Computed values

crystal & space group & theory & cell volume per atom [Å³ per atom] \\
\hline
Mg2YLu2In & P3m1 & r²SCAN & 26 \\
rhombohedral As2 Au3 K1 Na2 & R-3m & PBEsol+D3 & 23 \\